Computed values

* gas-phase reaction SnCl3(OMe) → SnCl2(OMe) + Cl: PBE0-D3(BJ) reactant Sn-Cl distance to the leaving group 2.300 Å, total bond order to the leaving ligand (Wiberg-Mayer analysis) 0.83, relaxed bond force constant k_relaxed for the bond that dissociates 239 N/m, sum of Bader atomic charges over the leaving ligand in the reactant -0.54 e, De to unrelaxed fragments 358 kJ mol⁻¹